First-principles data

| Crystal | Case | Theory | Remark | Change in adsorption energy from the clean surface (positive if weaker) [eV] |
|---|---|---|---|---|
| atomic Al adsorbed on Mo(110) precovered with 14.3 Al per nm² | 1.75 nm² cell | optB88-vdW//rev-vdW-DF2 | the same calculation in rev-vdW-DF2 missed its lab check on clean surfaces; the clean surface's cell may differ in width | 0.52 |
| NH₂ adsorbed on the Ru(101̄5) surface at an ethylbenzene precoverage of 1.8 nm⁻² | 1.69 nm² cell, PhEt: ethylbenzene | rev-vdW-DF2 | this method missed its lab check on clean surfaces; the clean surface's cell may differ in width | 0.21 |
| SiH₂Cl₂* on Ni/Si-terminated NiSi(111) bearing 1.3 pre-adsorbed N,N′-diisopropylacetamidinate (iPr-amd) ligands per nm² | 1.54 nm² cell, iPr-amd: N,N'-diisopropylacetamidinate | RPBE//rev-vdW-DF2 | the same calculation in rev-vdW-DF2 missed its lab check on clean surfaces; the clean surface's cell may differ in width | 0.10 |
| RhCl₃ on NH/Rh(111) at a precoverage of 7.9 NH/nm² | 1.01 nm² of surface per periodic cell | rev-vdW-DF2 | this method missed its lab check on clean surfaces; an adsorbed state may be short-lived; it may split as it lands | 1.12 |